Sn3Sb4 [P63/m]; LDA; ΔEf: 0.2 eV atom⁻¹
WMoSe2Te2 [P3m1]; PET-MAD-S 1.6 (machine-learned potential) (remark: doubtful: it includes the strain energy of another functional's geometry); ΔEf: -0.4 eV atom⁻¹
beta-lithium metatitanate; SevenNet-l3i5 (machine-learned potential); ΔEf: -2.6 eV atom⁻¹ [measured: formation enthalpy -1670.7 kJ/mol (298.15 K)]
HfPtS4 [P2/m]; LDA (remark: doubtful: it includes the strain energy of another functional's geometry); ΔEf: -1.1 eV atom⁻¹
ordered Mo0.5W0.5S2 [P-6m2]; PBEsol (remark: doubtful: it includes the strain energy of another functional's geometry); ΔEf: -1.0 eV atom⁻¹
NbCaO2S [P4/mmm]; MACE-MPA-0 (machine-learned potential); ΔEf: -2.3 eV atom⁻¹
In2Ga2As3Sb [P3m1]; PBE; ΔEf: -0.2 eV atom⁻¹
B1 strontium monoxide; RPBE; ΔEf: -2.6 eV atom⁻¹ [measured: formation enthalpy -592 kJ/mol (298 K)]
NbWS3Se [P3m1]; LDA (remark: doubtful: it includes the strain energy of another functional's geometry); ΔEf: -1.0 eV atom⁻¹
Mg2PI [R3m]; PBEsol+D3(BJ); ΔEf: -0.7 eV atom⁻¹
V2ZrP12 [C2/c]; PBE; ΔEf: -0.4 eV atom⁻¹
NbZr2N3 [P-3m1]; PET-MAD-S 1.6 (machine-learned potential); ΔEf: -1.7 eV atom⁻¹
Ti2SrSnO6 [Fm-3m]; MACE-MPA-0+D3(BJ) (machine-learned potential); ΔEf: -2.9 eV atom⁻¹
PbZnSSe [Pmm2]; PBE; ΔEf: -0.5 eV atom⁻¹
NiPtTi2Si4 [Pm]; revPBE (remark: doubtful: it includes the strain energy of another functional's geometry); ΔEf: -0.4 eV atom⁻¹
4H-carborundum; TPSS (remark: doubtful: it includes the strain energy of another functional's geometry); ΔEf: -0.4 eV atom⁻¹ [measured: formation enthalpy -0.345 eV/atom (4H)]
ZrMo4N5 [Immm]; PET-MAD-S 1.6 (machine-learned potential); ΔEf: -0.6 eV atom⁻¹
BaCrF5 [P212121]; PBE+U; ΔEf: -3.6 eV atom⁻¹
NbTaY2O8 [P2]; MACE-MPA-0 (machine-learned potential); ΔEf: -3.3 eV atom⁻¹
MoWNb2Se8 [Pmm2]; PBE (remark: doubtful: it includes the strain energy of another functional's geometry); ΔEf: -0.7 eV atom⁻¹
SbNbAs2F2 [P-6m2]; PET-MAD-S 1.6 (machine-learned potential) (remark: doubtful: it includes the strain energy of another functional's geometry); ΔEf: -0.8 eV atom⁻¹
VMo2WSe8 [Pmm2]; rev-vdW-DF2; ΔEf: -0.6 eV atom⁻¹
quartz-type germanium(IV) oxide; SevenNet-0 (machine-learned potential); ΔEf: -1.7 eV atom⁻¹ [measured: formation enthalpy -132.3 kcal/mol (hexagonal, α-quartz type, 298 K)]
Ag3Au [Cmmm]; revPBE; ΔEf: 0.0 eV atom⁻¹